Compound & System & Method & Remark & Result \\
\hline
O interstitial near the amorphous Al2O3/amorphous InGaZnO4 interface & d = 5.0 Å from interface 2 into a-Al2O3, bonding: 1 O (q = +2), 3 Al (q = -2) & DFT (r2SCAN) & one site in one model; shallow levels aren't counted; its depth differs with its charge & thermodynamically stable charge state with E_F at the valence band maximum of amorphous InGaZnO4 0.00 e; q at E_F = E_CBM of amorphous InGaZnO4 -2 e \\
complex of one oxygen vacancy and added NH near the boundary between an amorphous SiO2 film and the underlying amorphous InGaZnO4 (atomistic model 2) & 0.5 Å into the a-InGaZnO4 from interface 1 & hybrid DFT (HSE06) & one site in one model; shallow levels aren't counted; the passivant doesn't stay bonded at the defect; includes a wider rearrangement of the stack; a more oxidized form may be more stable; a charge that is stable in HSE06 wasn't tried in r2SCAN & thermodynamically stable charge state with E_F at the valence band maximum of amorphous InGaZnO4 6 e \\